Relaxed structures from a DFT study of a vacancy of O next to interstitial H in Al2O3 (C2/m); on the O site with 3 Al at a mean 1.79 Å

They can include metastable forms, forms that only their symmetry keeps from distorting, and reference structures, such as a clean host or a free molecule. Many lattices were held, and may come from another functional. Learned potentials proposed many of the starting structures, and made any amorphous part.

A supercell with the defect (76 Al, 1 H and 113 O atoms, net moment 1 μB), relaxed in HSE06:
190
Lattice="1.3533 11.64 -5.4554 -10.4556 5.82 -5.4297 3.1978 7.275 10.8979" pbc="T T T"
Al -8.428 14.551 -9.27
Al -8.429 17.461 -9.274
O -8.04 11.645 -7.573
O -8.028 14.548 -7.562
O -8.033 17.457 -7.564
Al -5.215 13.099 -7.056
Al -5.216 16.011 -7.054
O -4.287 11.643 -6.764
O -4.285 14.556 -6.766
Al -8.37 10.198 -6.45
Al -8.346 13.091 -6.424
Al -2.445 14.553 -6.445
Al -8.342 16.002 -6.427
O -6.546 10.184 -5.813
O -0.597 11.646 -5.825
O -6.501 13.079 -5.802
O -6.507 15.998 -5.804
O -6.509 18.916 -5.807
O -8.559 8.731 -5.079
O -2.558 10.203 -5.12
O -8.504 11.64 -5.072
O -2.6 13.083 -5.08
O -8.492 14.541 -5.063
O -2.6 15.999 -5.076
Al -6.817 8.733 -4.456
Al -0.739 10.187 -4.469
Al -0.772 13.088 -4.458
Al -6.64 5.852 -4.447
Al -6.645 11.611 -4.446
Al -6.655 14.531 -4.443
Al -6.659 17.449 -4.442
Al -6.662 20.363 -4.446
H -5.114 8.736 -4.204
O -4.783 5.949 -4.107
O 1.096 10.186 -4.134
O -4.788 11.511 -4.107
O 1.07 13.083 -4.131
O -4.814 14.503 -4.118
O -4.818 17.438 -4.113
Al -3.772 7.41 -3.8
Al -3.78 10.047 -3.801
Al -3.898 13.018 -3.832
Al -3.892 15.971 -3.827
O -6.944 4.393 -3.312
O -7.011 7.286 -3.304
O -1.042 8.73 -3.329
O -7.015 10.178 -3.302
O -1.073 11.63 -3.32
O -6.947 13.068 -3.311
O -1.067 14.546 -3.318
O -6.963 15.99 -3.307
O -6.963 18.907 -3.308
O -6.965 21.819 -3.311
O -3.493 4.378 -2.122
O -3.477 7.264 -2.073
O -3.481 10.193 -2.075
O -3.492 13.081 -2.123
O -3.482 15.994 -2.121
O -3.481 18.911 -2.117
Al -0.683 5.827 -1.613
Al -6.575 7.277 -1.604
Al -0.667 8.73 -1.614
Al -6.574 10.185 -1.603
Al -0.672 11.636 -1.611
Al -6.57 13.09 -1.598
Al -0.67 14.546 -1.609
Al -6.569 16.001 -1.598
Al -0.667 17.458 -1.608
Al -6.556 18.91 -1.602
Al -6.552 21.822 -1.607
O -5.625 8.73 -1.351
O 0.251 4.37 -1.332
O -5.643 5.827 -1.302
O 0.265 7.274 -1.323
O 0.27 10.184 -1.321
O -5.641 11.636 -1.302
O 0.266 13.09 -1.323
O -5.636 14.545 -1.307
O 0.266 16.001 -1.319
O -5.627 17.452 -1.311
O -5.621 20.366 -1.314
Al -3.802 5.816 -0.97
Al -3.784 8.729 -0.961
Al -3.797 11.641 -0.971
Al 2.11 13.091 -0.999
Al -3.792 14.541 -0.99
Al -3.787 17.453 -0.985
Al -3.782 20.37 -0.982
O -1.967 2.91 -0.363
O -1.963 5.817 -0.351
O -1.95 8.73 -0.351
O -7.864 10.178 -0.354
O -1.956 11.643 -0.353
O -7.865 13.093 -0.353
O -1.961 14.546 -0.358
O -1.957 17.459 -0.356
O -3.948 7.276 0.395
O -3.946 10.181 0.396
O 1.963 11.636 0.365
O -3.946 13.095 0.382
O 1.958 14.547 0.361
O -3.944 16.005 0.382
O -3.937 18.915 0.382
O -3.935 21.835 0.381
Al -2.122 4.367 1.003
Al -2.112 7.274 1.009
Al -2.108 10.186 1.006
Al -8.018 11.636 1.009
Al -2.109 13.097 1.007
Al -2.114 16.008 1.007
Al -2.107 18.922 1.008
O -0.284 4.374 1.326
O -0.269 7.275 1.328
O -6.17 8.72 1.328
O -0.265 10.187 1.326
O -6.177 11.632 1.336
O -0.267 13.098 1.322
O -6.179 14.547 1.332
O -0.273 16.014 1.326
O -6.176 17.461 1.333
O -0.266 18.937 1.321
O -6.161 20.372 1.327
Al 0.619 2.909 1.62
Al 0.666 5.82 1.611
Al -5.243 7.26 1.634
Al 0.666 8.73 1.612
Al -5.241 10.178 1.633
Al 0.668 11.643 1.612
Al -5.246 13.09 1.619
Al 0.663 14.557 1.604
Al -5.246 16.003 1.62
Al 0.662 17.474 1.603
Al -5.237 18.914 1.619
O -2.428 5.819 2.144
O -2.415 8.731 2.143
O -2.417 11.643 2.14
O -2.412 20.385 2.135
O -2.409 14.559 2.151
O -2.408 17.46 2.152
O 1.054 2.907 3.316
O 1.065 5.818 3.318
O 1.072 8.729 3.319
O -4.834 10.186 3.338
O 1.07 11.643 3.318
O -4.842 13.091 3.324
O 1.065 14.558 3.307
O -4.855 16.007 3.329
O 1.061 17.461 3.306
O 1.062 20.377 3.317
Al -2.014 8.729 3.847
Al -2.011 11.642 3.843
Al -2.022 14.552 3.864
Al -2.025 17.462 3.865
O -1.083 7.272 4.135
O -1.08 10.185 4.132
O -6.982 11.642 4.14
O -1.083 13.098 4.134
O -6.999 14.551 4.134
O -1.099 16.008 4.229
Al -5.167 14.54 4.447
Al 0.78 16.009 4.449
Al 0.756 4.363 4.454
Al 0.758 7.275 4.453
Al 0.76 10.189 4.457
Al -5.141 11.644 4.474
Al 0.765 13.101 4.451
Al 0.758 18.916 4.451
O -3.305 8.737 5.095
O 2.592 10.186 5.078
O -3.299 11.658 5.095
O 2.611 13.089 5.072
O -3.344 14.555 5.085
O 2.615 16.006 5.067
O 0.605 5.818 5.815
O 0.604 8.735 5.816
O 0.604 11.654 5.817
O -5.3 13.098 5.826
O 0.645 14.531 5.778
Al 2.434 8.73 6.44
Al 2.436 11.644 6.439
Al 2.461 14.55 6.426
Al -3.453 10.204 6.455
O -1.612 10.232 6.777
Al -0.69 8.763 7.064
Al -0.695 11.715 7.065
O 2.128 7.271 7.573
O 2.126 10.187 7.574
O 2.129 13.104 7.573
Al 2.531 7.271 9.279
Al 2.518 10.186 9.282
